With BEEF-vdW, we obtain for cadmium substituting for palladium (CdPd) in Pd-Ag-Cu compound Pd$_4$Ag$_3$Cu (space group C2/m, no. 12) (1/16 substitution) (remark: doubtful: it includes the strain energy of another functional's geometry) a substitution energy E$_{sub}$ of -0.58 eV. Calculations on ZrSc3Co8Al4 (space group Pm-3m) with GGA-PBEsol yield a θ$_D$ from elastic constants of 476.8 K. With rev-vdW-DF2, we obtain for a neutral gold vacancy defect (VAu) in BaScAuS$_3$ (barium scandium gold sulfide) (space group P2$_1$/m, no. 11) (48-atom cell, chemical potentials of the pure elements) (remark: doubtful: it includes the strain energy of another functional's geometry) a formation enthalpy of -0.25 eV. Calculations on iridium substituting for aluminum (IrAl) in Co$_2$AlSi$_2$ (cobalt aluminum silicide) (space group P$\bar{3}$m1, no. 164) (1/6 substitution) with MS-PBEl yield a D(E) averaged from about 0.4 eV below to about 0.4 eV above E$_F$ of 0.447 states/eV per atom. With DFT-LDA, we obtain for Pt$_2$ZnGe$_2$ (platinum zinc germanide) (space group P$\bar{3}$m1, no. 164) (remark: doubtful: it includes the strain energy of another functional's geometry) a formation energy per atom of -0.35 eV atom⁻¹. Calculations on antimony substituting for silicon (SbSi) in anticotunnite Mg$_2$Si (1/16 substitution) with HSE06 hybrid DFT yield a substitution energy E$_{sub}$ of -0.88 eV. With HSE06 hybrid DFT, we obtain for antimony substituting for nickel (SbNi) (site 1 of 2) in CsNiF$_3$ (cesium nickel fluoride) (space group R3m, no. 160) (1/6 substitution) a substitution energy E$_{sub}$ of 3.57 eV. With GW (G0W0@r2SCAN), we obtain for the (100) surface of K2SnBr4 (space group C2/m) (12.4 Å film) a computed E$_g$ (direct) of 5.353 eV. With PET-OMat-S (machine-learned potential), we obtain for the (100) surface of Mn4Co3Ni (space group I4/mmm) (10.0 Å film) a surface energy per unit area of 2.25 J/m². Calculations on Heusler Co$_2$MnGa (space group Fm$\bar{3}$m, no. 225) with r2SCAN meta-GGA yield a D(E) averaged from about 0.2 eV below to about 0.2 eV above E$_F$ of 0.607 states/eV per atom, an average band velocity magnitude at E$_F$ of 2.277 10⁵ m/s, a spin polarization ratio near the Fermi energy of 27.72 % and a largest on-site spin moment of 2.971 μ_B. Experiment gives it an ordered moment of 3 μB (L21, for Mn). With GGA-PBEsol, we obtain for O substituting for N (next to 3 Sc and 3 Zr) in Sc5Zr3N8 (space group R-3m) (1 in 16) a D(E) averaged from about 0.4 eV below to about 0.4 eV above E$_F$ of 0.215 states/eV per atom. With SevenNet-l3i5 (machine-learned potential), we obtain for ordered Ba$_{0.75}$Ca$_{0.25}$ZnSn (space group C2/m, no. 12) (remark: doubtful: the cell and its end members may not have kept one structure) a CaZnSn–BaZnSn mixing energy (P63mc endmembers as reference) of 15.58 meV per atom. Calculations on Hf4CuZn (space group P4/mmm) with BEEF-vdW yield a D(E) averaged from about 0.4 eV below to about 0.4 eV above E$_F$ of 0.699 states/eV per atom. With GGA-PBEsol, we obtain for a neutral nitrogen vacancy defect (VN) in Ca$_2$La$_4$As$_3$N$_2$ (space group I4/mmm, no. 139) (33-atom cell, chemical potentials of the pure elements) a formation enthalpy of 2.85 eV. With EV93, we obtain for gallium substituting for aluminum (GaAl) in Fe-Cu-Al compound FeCu$_2$Al$_4$ (space group I4/mmm, no. 139) (1/20 substitution) a D(E) averaged from about 0.4 eV below to about 0.4 eV above E$_F$ of 0.486 states/eV per atom. Calculations on a slab model of the (11$\bar{2}$0) surface of PdAuSnSb (palladium gold tin antimonide) (thickness: approx. 8 Å) with optB88-vdW yield a D(E) averaged from about 0.2 eV below to about 0.2 eV above E$_F$ of 0.457 states/eV per atom. Calculations on a neutral lanthanum vacancy defect (VLa) in La$_2$Au$_4$GaSi$_3$ (lanthanum gold gallium silicide) (space group P$\bar{4}$m2, no. 115) (30-atom cell, chemical potentials of the pure elements) with optB86b-vdW (remark: doubtful: it includes the strain energy of another functional's geometry) yield a formation enthalpy of 4.62 eV. With mBEEF, we obtain for the (110) surface of Ti2Pd2AlSb (space group I-42d) (6.4 Å film) a computed bandgap energy of 0.00 eV. With r2SCAN+SOC, we obtain for the (11$\bar{2}$0) facet of Nb-W-Mo compound Nb$_4$W$_2$Mo$_3$ (space group P$\bar{3}$m1, no. 164) (d$_{slab}$ = 9.0 Å) a work function Φ of 4.54 eV. With TM, we obtain for a neutral sulfur antisite on the molybdenum site (S$_{\mathrm{Mo}}$) (next to 4 S and 2 Se) in MoVS$_2$Se$_2$ (space group Pm, no. 6) (24-atom cell, chemical potentials of the pure elements) (remark: doubtful: it includes the strain energy of another functional's geometry) a formation enthalpy of 5.43 eV. Calculations on the (100) facet of Zr-Ir compound Zr$_3$Ir (space group I$\bar{4}$2m, no. 121) (d$_{slab}$ = 13.3 Å) with GGA-PBEsol yield a work function Φ of 3.46 eV. With r2SCAN meta-GGA, we obtain for a neutral antimony antisite on the cobalt site (SbCo) (4-fold site) in MgCo$_6$SbAs$_3$ (space group P$\bar{6}$m2, no. 187) (33 atoms/cell) (remark: doubtful) a total magnetic moment per cell of 11.86 μ_B. With HSE06 hybrid DFT, we obtain for Co substituting for Cu in Ag2CuSiS4 (space group I-4) (1 in 4) (remark: doubtful) a substitution energy E$_{sub}$ of -2.03 eV. With WC, we obtain for MgPt2Si2 (space group C2/m) a D(E) averaged from about 0.4 eV below to about 0.4 eV above E$_F$ of 0.281 states/eV per atom. With HISS, we obtain for the (100) facet of Fe-Al compound Fe$_3$Al (space group I4/mmm, no. 139) (d$_{slab}$ = 4.0 Å) (remark: doubtful: the run may have ended in a false, metastable or unconverged electronic or spin state) a net spin moment of 2.12 μB/atom. Calculations on the (110) facet of Nb-Rh-Cu-In compound NbRhCuIn (space group F$\bar{4}$3m, no. 216) (d$_{slab}$ = 8.9 Å) with r2SCAN+rVV10 yield a work function Φ of 4.45 eV. With r2SCAN+D3(BJ)-ATM, we obtain for the (110) facet of Mg-Y-Sc compound MgY$_2$Sc (space group P4mm, no. 99) (d$_{slab}$ = 9.9 Å) a D(E) averaged from about 0.2 eV below to about 0.2 eV above E$_F$ of 1.551 states/eV per atom. With vdW-DF-C09, we obtain for the (100) facet of V-Ir compound VIr$_5$ (space group Cmmm, no. 65) (d$_{slab}$ = 7.6 Å) a D(E) averaged from about 0.2 eV below to about 0.2 eV above E$_F$ of 1.120 states/eV per atom. With DFT-LDA, we obtain for CaZnPH (space group R-3m) an effective mass of electrons of 0.43 m_0. With HSE06 hybrid DFT, we obtain for the (10-10) surface of LaPtPdIn (space group P63mc) (8.0 Å film) a work function Φ of 3.44 eV. With DFT-LDA, we obtain for cadmium substituting for sodium (CdNa) in Na$_2$Ti$_6$O$_{13}$ (sodium titanium oxide) (space group C2/m, no. 12) (1/4 substitution) (remark: doubtful: it includes the strain energy of another functional's geometry) a substitution energy E$_{sub}$ of 3.17 eV. With GGA-PBEsol, we obtain for CuAsO$_4$ (space group C2/c, no. 15) a G$_{VRH}$ of 20.14 GPa, an E$_{Hill}$ of 49.12 GPa and a Hill-averaged Poisson ratio of 0.219.